Computed values

1. Cd2Te3Zn (Cmc2_1): hybrid DFT (HSE06) density 5.631 g/cm³, mean nearest-neighbor separation 2.721 Å, unit-cell parameter a 13.60 Å, b-axis lattice constant 7.855 Å, unit-cell parameter c 7.429 Å, average distance from Zn to its 4 nearest neighbors 2.666 Å
2. AsNa3Sb2Sr3 (P-62m): PET-MAD-S 1.6 (machine-learned potential) formation energy -1.05 eV per atom
3. Hf4TiZn5 (101) (P4/mmm), 6.3 Å film: DFT (r2SCAN) computed band gap 0.00 eV
4. Al3RuSc3Sn2 (10-10) (P-62m), 18.0 Å film: r2SCAN+rVV10 mean density of states in a window of roughly ±0.2 eV centred on EF 0.371 states/eV per atom
5. O4TaTi (010) (P2_1/c), 9.4 Å film: hybrid DFT (HSE06) (remark: doubtful: it includes the strain energy of another functional's geometry) surface energy γ 1.12 J/m^2
6. Sn2Ge2Se3Te (Pm): r2SCAN+rVV10 unit-cell parameter a 9.302 Å, b-axis lattice constant 4.030 Å, unit-cell parameter c 11.40 Å
7. Ni3PtSi5 (P3m1), neutral vacancy on the nickel sublattice (next to 4 Si), 36-atom cell, from the pure elements: r2SCAN-L (remark: doubtful: it includes the strain energy of another functional's geometry) E_form 0.41 eV
8. AgCuF3 (Pnma): hybrid DFT (HSE06) highest spin magnetic moment among all atomic sites 0.871 Bohr magnetons